Simulation summary

formula	case	functional	remark	result
a-HfO2, initially bare, with O swapped for 2 F at 0.8 nm⁻²	recoil ejection of HfF from the surface, kick along the outward normal to the group HfF as a whole with ligands that it shared with its neighbours, which has 5 Hf-O and 1 F-Hf bonds to the surface and whose Hf lies 1.08 Å below the highest atom, 1.19 nm² cell at 0 K, one trajectory after a recoil of 20.49 eV, the departing fragment being the kicked atoms with any ligands that hung on them, less any that have broken away	r2SCAN molecular dynamics	a learned potential made the glass	kinetic energy of the leaving fragment in the normal direction, t = 13.28 fs 17.98 eV; kinetic energy of the leaving fragment in the normal direction, t = 24.21 fs 15.59 eV; kinetic energy of the leaving fragment in the normal direction, t = 37.84 fs 13.19 eV; kinetic energy of the leaving fragment in the normal direction, t = 51.91 fs 11.20 eV; kinetic energy of the leaving fragment in the normal direction, t = 67.86 fs 9.49 eV; kinetic energy of the leaving fragment in the normal direction, t = 85.69 fs 6.59 eV
fluorinated α-Al2O3(0001), with 15.3 bridging F per nm², then modified (O replaced by 2 F: 2.9 per nm²)	recoil ejection of AlF from the surface, kick along the outward normal to the group AlF as a whole, which has 5 Al-F bonds to the surface and whose Al lies 1.35 Å below the highest atom, 1.37 nm² cell at 0 K, one trajectory after a recoil of 6.767 eV, the departing fragment being the kicked atoms with any ligands that hung on them, less any that have broken away	r2SCAN molecular dynamics	may be off, as the trajectory didn't conserve energy well	kinetic energy of the leaving fragment in the normal direction, t = 9.86 fs 5.62 eV; kinetic energy of the leaving fragment in the normal direction, t = 23.16 fs 3.16 eV; kinetic energy of the leaving fragment in the normal direction, t = 38.45 fs 1.18 eV; kinetic energy of the leaving fragment in the normal direction, t = 65.38 fs 0.73 eV; kinetic energy of the leaving fragment in the normal direction, t = 101.28 fs 0.46 eV; kinetic energy of the leaving fragment in the normal direction, t = 128.28 fs 0.70 eV